When the $\mathrm{Cl_{F}}$ defect in rhombohedral RhFrF$_{6}$ in R-3 (site fraction 1/18) is calculated with r2SCAN, the lattice constant c is 8.173 Å, the mean distance from the doped site to its nearest neighbour is 2.231 Å and the change in volume per atom is 3.770 %.
When Zr substituting for Mo in α-MoB2 in P6/mmm (5.56% Zr) is calculated with r2SCAN, the density of states within about 0.4 eV of the Fermi level is 0.462 states/eV per atom.
When Sc$_{4}$Pd$_{2}$AgIn in #166 is calculated with SevenNet-l3i5 (machine-learned potential) (remark: without LO-TO splitting), the highest zone-center phonon frequency is 216 cm⁻¹.
We ran HSE06 on a (1 0 0) slab of tetragonal InAg$_{2}$MgBa in I-4m2 (thickness t = 9.0 Å) and found that its density of states within about 0.2 eV of the Fermi level is 0.432 states/eV per atom.
When the $\mathrm{F_{O}}$ defect (site 3 of 3) in monoclinic Ti$_{2}$FeKO$_{6}$ in C2/c (site fraction 1/24) is calculated with r2SCAN (remark: not the ground state), the lattice constant a is 9.254 Å, the lattice constant b is 11.51 Å, the lattice constant c is 6.235 Å, the mean distance from the doped site to its 2 nearest neighbours is 2.039 Å and the change in volume per atom is 0.274 %.
We ran PBEsol on a (11-20) slab of hexagonal InCe$_{2}$ in P6$_{3}$/mmc (thickness t = 10.7 Å) and found that its surface energy is 0.9 J/m².
We ran HSE06 on orthorhombic PdRb$_{2}$F$_{3}$Cl in Amm2 and found that its calculated smallest direct gap is 3.799 eV.
We ran LDA on a nanosheet of monoclinic ZrSn$_{2}$F$_{8}$ in C2/m (1L) (remark: doubtful) and found that its hole mass (harmonic mean over directions) is 1.652 m_e.